First-principles data

Task: estimate the GGA-PBE result for RbNbBr₆ [C2/c].
Answer: ρ 3.39 g cm⁻³, formation energy ΔEcp relative to the most competing phases -25 meV per atom and cohesive energy per atom 3.15 eV atom⁻¹

Task: estimate the r²SCAN+U result for Tl₃FeF₅ [Cmcm] (remark: the magnetic order is undecided).
Answer: largest atom-resolved magnetic moment 3.50 μB, saturation magnetization 0.26 T and energy advantage of parallel spin alignment over the best alternative arrangement 0.0 meV per magnetic atom

Task: estimate the r²SCAN+rVV10 result for PtSBr [C2/m].
Answer: ρ 7.31 g cm⁻³, formation energy ΔEcp relative to the most competing phases 86 meV per atom and cohesive energy per atom 3.89 eV atom⁻¹

Q: What does r²SCAN+U give for TaMoO₄ [I4₁md]?
A: The ΔEf is -2.71 eV atom⁻¹.

Task: estimate the G₀W₀@r²SCAN result for IrPS [P2₁3] (start: r²SCAN).
Answer: lowest direct bandgap relative to the fundamental bandgap (one-shot GW from r2SCAN) 0.57 eV

Q: What does HSE give for cubic perovskite SrSiO₃?
A: The calculated E_gap is 4.73 eV.

Task: estimate the GGA-PBE result for Sc6RuPd2 [P-62m].
Answer: ρ 5.25 g cm⁻³, formation energy ΔEcp relative to the most competing phases 43 meV per atom, cohesive energy per atom 4.87 eV atom⁻¹ and electronic density of states at the Fermi level N(EF) 1.63 per eV per atom

Q: What does r²SCAN give for Pb₃WO₆ [P2₁/c]?
A: The calculated Eg (direct) is 2.06 eV.